- rock-salt InN, neutral V_In center, supercell size: 32 atoms: GGA-PBEsol mean radial shift ⟨Δr⟩ of the defect's first neighbours (negative if inward) 0.156 Å, maximum displacement of a host atom from its unrelaxed position 0.156 Å
- Sc2BiFeO6 [R3], neutral Fe vacancy, 40-atom cell: GGA-PBE mean radial shift ⟨Δr⟩ of the defect's first neighbours (negative if inward) 0.332 Å, maximum displacement of a host atom from its unrelaxed position 0.362 Å
- Ba2TiSnO6 [Fm-3m], neutral V_O center, supercell size: 30 atoms: GGA-PBEsol mean radial shift ⟨Δr⟩ of the defect's first neighbours (negative if inward) 0.011 Å, maximum displacement of a host atom from its unrelaxed position 0.247 Å
- GaVC2 [R3m], neutral Vac_C center (next to 3 Ga and 1 V), supercell size: 28 atoms: GGA-PBE mean radial shift ⟨Δr⟩ of the defect's first neighbours (negative if inward) -0.084 Å, maximum displacement of a host atom from its unrelaxed position 0.093 Å
- Li8CeO6 [R-3], neutral V_O center, supercell size: 30 atoms: GGA-PBEsol mean radial shift ⟨Δr⟩ of the defect's first neighbours (negative if inward) 0.157 Å, maximum displacement of a host atom from its unrelaxed position 0.355 Å
- K2TaNbO6 [Fm-3m], neutral Ta_Nb center, supercell size: 40 atoms: r²SCAN mean radial shift ⟨Δr⟩ of the defect's first neighbours (negative if inward) 0.000 Å, maximum displacement of a host atom from its unrelaxed position 0.004 Å
- NbSi2C3 [P3m1], neutral Si-on-Nb antisite, 24-atom cell: GGA-PBEsol mean radial shift ⟨Δr⟩ of the defect's first neighbours (negative if inward) -0.155 Å, maximum displacement of a host atom from its unrelaxed position 0.205 Å
- CuIn5S4Se4 [Cmm2], neutral V_S center (next to 1 Cu and 2 In), supercell size: 28 atoms: GGA-PBE mean radial shift ⟨Δr⟩ of the defect's first neighbours (negative if inward) -0.007 Å, maximum displacement of a host atom from its unrelaxed position 0.644 Å
- SnSi5C6 [P3m1], neutral Si-on-Sn antisite, 48-atom cell: GGA-PBEsol mean radial shift ⟨Δr⟩ of the defect's first neighbours (negative if inward) -0.190 Å, maximum displacement of a host atom from its unrelaxed position 0.237 Å
- Mg3Cu3As4 [P-43m], neutral Mg-on-Cu antisite, 40-atom cell: GGA-PBE mean radial shift ⟨Δr⟩ of the defect's first neighbours (negative if inward) 0.170 Å, maximum displacement of a host atom from its unrelaxed position 0.720 Å
- CdZn3SSe3 [R3m], neutral S vacancy, 32-atom cell: LDA mean radial shift ⟨Δr⟩ of the defect's first neighbours (negative if inward) -0.222 Å, maximum displacement of a host atom from its unrelaxed position 1.079 Å
- InAl3N4 [P3m1], neutral V_In center, supercell size: 32 atoms: GGA-PBEsol mean radial shift ⟨Δr⟩ of the defect's first neighbours (negative if inward) 0.062 Å, maximum displacement of a host atom from its unrelaxed position 0.192 Å
- Ta2W2GeSi7 [Imm2], neutral V_Si center (site 4 of 7), supercell size: 24 atoms: GGA-PBE mean radial shift ⟨Δr⟩ of the defect's first neighbours (negative if inward) 0.002 Å, maximum displacement of a host atom from its unrelaxed position 0.102 Å
- hexagonal Na3Bi [P63/mmc], neutral V_Na center, supercell size: 24 atoms: r²SCAN mean radial shift ⟨Δr⟩ of the defect's first neighbours (negative if inward) -0.112 Å, maximum displacement of a host atom from its unrelaxed position 0.671 Å
- TaMo3N4 [P-3m1], neutral Mo-on-Ta antisite, 32-atom cell: GGA-PBE mean radial shift ⟨Δr⟩ of the defect's first neighbours (negative if inward) -0.005 Å, maximum displacement of a host atom from its unrelaxed position 0.015 Å
- ThTc2Si2 [I4/mmm], neutral V_Tc center, biaxial ε_∥ = +1.6%, (001) plane in the ordered lattice's basis, cell size 25 atoms: GGA-PBEsol mean radial shift ⟨Δr⟩ of the defect's first neighbours (negative if inward) -0.072 Å, maximum displacement of a host atom from its unrelaxed position 0.076 Å
- TiNbCN [R3m], neutral Nb_Ti center, supercell size: 28 atoms: r²SCAN mean radial shift ⟨Δr⟩ of the defect's first neighbours (negative if inward) 0.030 Å, maximum displacement of a host atom from its unrelaxed position 0.035 Å
- rock-salt TiN [Fm-3m], neutral N vacancy, 32-atom cell: GGA-PBE mean radial shift ⟨Δr⟩ of the defect's first neighbours (negative if inward) 0.092 Å, maximum displacement of a host atom from its unrelaxed position 0.092 Å
- HfTi4N5 [C2/m], neutral V_Ti center (site 2 of 2), supercell size: 30 atoms: GGA-PBEsol mean radial shift ⟨Δr⟩ of the defect's first neighbours (negative if inward) 0.081 Å, maximum displacement of a host atom from its unrelaxed position 0.116 Å
- PbSnO2 [Pmm2], neutral V_Pb center (site 1 of 2), supercell size: 24 atoms: rVV10 mean radial shift ⟨Δr⟩ of the defect's first neighbours (negative if inward) 0.250 Å, maximum displacement of a host atom from its unrelaxed position 0.342 Å
- ZnS [I-4m2], neutral V_Zn center, 32-atom simulation cell, -1.5% equibiaxial strain parallel to (001): GGA-PBE mean radial shift ⟨Δr⟩ of the defect's first neighbours (negative if inward) -0.065 Å, maximum displacement of a host atom from its unrelaxed position 0.084 Å
- Pb2HfTiO6 [Cm], neutral V_O center (next to 1 Hf and 1 Ti), supercell size: 30 atoms: GGA-PBE mean radial shift ⟨Δr⟩ of the defect's first neighbours (negative if inward) 0.141 Å, maximum displacement of a host atom from its unrelaxed position 0.252 Å
- MgSiO3 [R3c], neutral Si vacancy, 40-atom cell: r²SCAN mean radial shift ⟨Δr⟩ of the defect's first neighbours (negative if inward) 0.218 Å, maximum displacement of a host atom from its unrelaxed position 0.337 Å
- Cu2CdTiS4 [I-42m], neutral Cd-on-Cu antisite, 32-atom cell: GGA-PBEsol mean radial shift ⟨Δr⟩ of the defect's first neighbours (negative if inward) 0.209 Å, maximum displacement of a host atom from its unrelaxed position 0.218 Å
- In2SbAs [P-4m2], neutral In vacancy, 32-atom cell: GGA-PBEsol mean radial shift ⟨Δr⟩ of the defect's first neighbours (negative if inward) -0.456 Å, maximum displacement of a host atom from its unrelaxed position 0.595 Å
- TaNb3C4 [P-6m2], neutral V_Nb center (site 1 of 2), supercell size: 32 atoms: GGA-PBEsol mean radial shift ⟨Δr⟩ of the defect's first neighbours (negative if inward) 0.047 Å, maximum displacement of a host atom from its unrelaxed position 0.099 Å
- NaMnO2 [P-1], neutral V_Na center, supercell size: 24 atoms: GGA-PBEsol mean radial shift ⟨Δr⟩ of the defect's first neighbours (negative if inward) 0.165 Å, maximum displacement of a host atom from its unrelaxed position 0.429 Å
- Ti3Al5 [Pmmm], neutral Ti-on-Al antisite (site 1 of 4), 32-atom cell: GGA-PBEsol mean radial shift ⟨Δr⟩ of the defect's first neighbours (negative if inward) -0.013 Å, maximum displacement of a host atom from its unrelaxed position 0.043 Å
- WTiMo2Te8 [P3m1], neutral Ti_Mo center (site 1 of 2), supercell size: 36 atoms: rev-vdW-DF2 mean radial shift ⟨Δr⟩ of the defect's first neighbours (negative if inward) 0.017 Å, maximum displacement of a host atom from its unrelaxed position 0.068 Å
- Hf7ZrC8 [P4/mmm], neutral V_C center (site 2 of 4), supercell size: 32 atoms: GGA-PBE mean radial shift ⟨Δr⟩ of the defect's first neighbours (negative if inward) 0.071 Å, maximum displacement of a host atom from its unrelaxed position 0.073 Å
- HfTaSe4 [P-3m1], neutral V_Ta center, supercell size: 24 atoms: r2SCAN+D3(BJ) mean radial shift ⟨Δr⟩ of the defect's first neighbours (negative if inward) -0.030 Å, maximum displacement of a host atom from its unrelaxed position 0.107 Å
- Nb4C3N [Fmm2], neutral V_C center (site 2 of 2), supercell size: 24 atoms: GGA-PBE mean radial shift ⟨Δr⟩ of the defect's first neighbours (negative if inward) 0.045 Å, maximum displacement of a host atom from its unrelaxed position 0.046 Å